Formula & Space group & System & Functional & Remark & Result \\
\hline
Mo2VSe5Te & - & W substituting for Mo (next to 4 Se and 2 Te) in a sheet, 1 in 6 & r²SCAN & - & lattice parameter a 3.362 angstrom; lattice parameter b 17.53 angstrom; thickness t measured between outermost atomic centres 3.537 angstrom; mean dopant–neighbour distance over the 6 closest atoms 2.591 angstrom; relative change in area per atom 0.025 % \\
strontium orthostannate (Sr2SnO4) & Cmce & (1 1 0)-oriented surface, 13.0 Å film & GGA-PBEsol & - & γ_surf 1.15 J m-2 \\
Ga3Pd2RhSc3 & P-62m & Vac_Pd^{0} center, 27-atom cell & SG4 & - & DOS within ~0.4 eV of EF 0.641 states/eV per atom \\
YPt2Sn & P63/mmc & (10-10) surface, 7.8 Å film & r2SCAN+rVV10+SOC & doubtful: it includes the strain energy of another functional's geometry & γ_surf 1.98 J m-2 \\
AlHf2N & R-3m & - & PET-OMat-S (machine-learned potential) & - & V/N 15.9 Å3/atom \\
LaYGeSe & R3m & - & PET-MAD-S 1.6 (machine-learned potential) & - & elastic stiffness constant C44 44.40 GPa; νH 0.243; polycrystalline longitudinal elastic wave velocity vl 4.301 km s⁻¹; isotropic aggregate VS 2.506 km s⁻¹; Debye temperature ΘD from the average sound velocity 273.7 K \\
Fe2OS2Sr & Pmmn & Ga_Fe center, 12.5% Ga & r²SCAN & not the ground state & lattice parameter a 3.814 angstrom; lattice parameter b 9.389 angstrom; unit cell dimension c 6.381 angstrom; mean nearest-neighbor distance dNN of the dopant site 1.822 angstrom; relative variation of the volume per atom 0.626 % \\
Co3U & C2/m & Fe_Co center (site 1 of 3), 1 in 27 & HSE & doubtful: it includes the strain energy of another functional's geometry & substitution energy E_sub 1.06 eV \\
NNi3Pd & C2/m & Vac_Ni^{0} center (site 1 of 3), 30-atom cell, from the pure elements & GGA-PBEsol & - & formation energy E_f 0.95 eV \\
Fe2MnTi3 & P4/mmm & - & SevenNet-l3i5 (machine-learned potential) & - & G_VRH 55.68 GPa; polycrystalline Young's modulus (Hill) 153.9 GPa; elastic stiffness constant C11 338.1 GPa; elastic stiffness constant C12 164.3 GPa; elastic stiffness constant C13 154.2 GPa; elastic stiffness constant C33 338.1 GPa \\
AuMg2Pd9 & P4/mmm & - & LDA & - & DOS within ~0.4 eV of EF 0.874 states/eV per atom \\
(11-20) LuNaPo2 surface & R-3m & 4.4 Å film & HSE & - & CBM depth below vacuum 3.14 eV \\
Sc5Se4 & I4/m & P substituting for Se, 1 in 12 & r2SCAN+SOC & doubtful: it includes the strain energy of another functional's geometry & substitution energy E_sub 0.16 eV \\
CaNiRuSi2 & I-4m2 & Zr_Ca center, 1 in 5 & HSE & - & substitution energy E_sub -0.43 eV \\
(1 0 0) AgAuInPd surface & I-4m2 & 4.2 Å film & r²SCAN & - & DOS within ~0.2 eV of EF 0.343 states/eV per atom \\
Cu5Zr & P6/mmm & Hf_Zr center, 1 in 6 & r²SCAN & - & lattice parameter a 4.813 angstrom; unit cell dimension c 4.070 angstrom; mean dopant–neighbour distance over the 6 closest atoms 2.760 angstrom; relative variation of the volume per atom -0.263 % \\